First-principles data

* LiY$_{3}$ (P6$_{3}$/mmc, hexagonal): r2SCAN meta-GGA (remark: doubtful: the cell and its end members may not have kept one structure) energy of mixing from Li and Y in the P63/mmc structure 197.9 meV/atom